Computed values

Ru₅AuAl₆ (space group Immm, no. 71) by r2SCAN => bulk modulus 209 GPa